Computed values

Crystal	Space group	Theory	Volume [Å3/atom]
Ga4TiO8	C2/m, monoclinic	SevenNet-0 (machine-learned potential)	11.6